First-principles data

Q: What does r2SCAN+U give for FrMnGaF6 in Imma?
A: The volume is 16.3 Å³ per atom.

Task: estimate the r²SCAN result for La₅Ru₃In₂ in #199.
Answer: colour CIELAB (L*) 79, colour CIELAB (a*) -1, colour CIELAB (b*) 1 and colour CIELAB (C*) 1

Q: What does GW (G0W0@r2SCAN) give for BiAlO3 in R3m?
A: The calculated least direct gap is 4.55 eV, the quasiparticle weight at valence top is 0.76, the quasiparticle weight at conduction bottom is 0.83, the calculated band gap with spin-orbit coupling is 3.91 eV and the calculated least direct gap with spin-orbit coupling is 4.18 eV.

Q: What does r²SCAN give for Cs4PtTe in P4/mmm?
A: The electron effective mass is 0.46 electron masses.

Q: What does r2SCAN+rVV10 give for C26H34N2O4S4 in P-1?
A: The mean Bader charge (C) is 0.14 e, the mean Bader charge (H) is 0.04 e, the mean Bader charge (O) is -1.19 e, the mean Bader charge (N) is -0.59 e and the mean Bader charge (S) is 0.21 e.

Task: estimate the r²SCAN result for Tm₃Rh₄Ge₁₃ in #223 (remark: 4f levels left out).
Answer: calculated band gap 0.00 eV

Task: estimate the r²SCAN result for La₂PdAu₃Sn₄ in #115.
Answer: interband ε2 (0.5 eV) 55, interband ε2 (0.75 eV) 30, interband ε2 (1 eV) 21, interband ε2 (1.25 eV) 19, interband ε2 (1.5 eV) 26 and interband ε2 (2 eV) 19

Q: What does HSE give for K₂NaAlSb₂ in #72?
A: The calculated least direct gap is 1.81 eV, the calculated band gap with spin-orbit coupling is 1.50 eV and the calculated least direct gap with spin-orbit coupling is 1.72 eV.